Calculations on a sheet of HfVS$_4$ with BLYP yield a net spin moment of 0.2 μ_B/atom.